Computed values

- ZrTiN2 (P-6m2, No. 187): DFT (r2SCAN) lattice constant a 3.069 Å, lattice constant c 5.305 Å
- Cr (Im-3m), Ti substituting for Cr, 12.5% Ti: DFT-PBEsol lattice constant a 2.852 Å, mean distance from the doped site to its 8 nearest neighbours 2.470 Å, change in volume per atom 4.028 %
- TiTaAl4 (Amm2), Zr substituting for Ti, 25% Zr: DFT (r2SCAN) lattice constant a 4.002 Å, lattice constant b 3.926 Å, lattice constant c 12.27 Å, mean distance from the doped site to its 12 nearest neighbours 2.875 Å, change in volume per atom 1.806 %
- Co3NiSi8 (Pm-3m), Sn substituting for Si, 1 in 16: DFT (LDA) lattice constant a 5.352 Å, mean distance from the doped site to its 4 nearest neighbours 2.412 Å, change in volume per atom 3.244 %
- Si2CGe (P-4m2, No. 115), -1% biaxial strain in the (001) plane, indexed on the ordered cell: DFT-PBE lattice constant a 3.416 Å, lattice constant c 5.167 Å
- GeSb2Se4 (R3m, No. 160): rVV10 lattice constant a 4.088 Å, lattice constant c 39.51 Å
- SnPbGe2Se4 (Pm, No. 6), Cl-for-Se substitution (ClSe) (site 4 of 4), +2.25% biaxial strain in the (001) plane (indexed on the ordered cell), 6.25% Cl doping: rVV10 lattice constant a 4.625 Å, lattice constant b 4.242 Å, lattice constant c 11.41 Å, mean distance from the doped site to its 3 nearest neighbours 2.946 Å, change in volume per atom -0.761 %
- GaS, freestanding sheet: DFT-PBEsol lattice constant a 3.584 Å, mean distance to the nearest neighbour 2.346 Å, height between the outermost atoms 4.655 Å, mean distance from S to its 3 nearest neighbours 2.346 Å
- AuZnGa (P31m), In substituting for Au (next to 6 Ga and 3 Zn), 1 in 9: DFT (r2SCAN) lattice constant a 7.274 Å, lattice constant c 3.353 Å, mean distance from the doped site to its 9 nearest neighbours 2.801 Å, change in volume per atom 2.433 %
- Sn3ZnO4 (Pmm2, No. 25): r²SCAN+D3(BJ) lattice constant a 3.781 Å, lattice constant b 7.614 Å, lattice constant c 4.731 Å, density 5.919 g/cm³, mean distance to the nearest neighbour 2.096 Å, mean spacing of the layers 4.731 Å
- RuIrSi2 (P4/mmm): DFT (r2SCAN) lattice constant a 2.989 Å, lattice constant c 5.736 Å, density 11.33 g/cm³, mean distance to the nearest neighbour 2.548 Å, shortest distance between two atoms 2.542 Å
- PdNiAs (P31m, No. 157): DFT-PBE lattice constant a 6.240 Å, lattice constant c 3.783 Å